{"compound": "PtPdSc₂Sb₂", "space_group": "Pm", "method": "DFT (r2SCAN)", "average net Bader charge per Sc atom [e]": 1.64, "average net Bader charge per Pd atom [e]": -1.15, "average net Bader charge per Pt atom [e]": -1.58, "average net Bader charge per Sb atom [e]": -0.27}
{"compound": "Rh₁₂Sc₄P", "space_group": "Im-3m", "method": "DFT (r2SCAN)", "average net Bader charge per Sc atom [e]": 1.63, "average net Bader charge per Rh atom [e]": -0.56, "average net Bader charge per P atom [e]": 0.20}
{"compound": "Ga₆RuNiBa₂", "space_group": "R-3m", "method": "DFT (r2SCAN)", "average net Bader charge per Ba atom [e]": 1.16, "average net Bader charge per Ni atom [e]": -0.65, "average net Bader charge per Ru atom [e]": -0.93, "average net Bader charge per Ga atom [e]": -0.12}
{"compound": "tin sesquiselenide (Sn₂Se₃)", "space_group": "Cc", "method": "r²SCAN+rVV10", "average net Bader charge per Sn atom [e]": 1.07, "average net Bader charge per Se atom [e]": -0.71}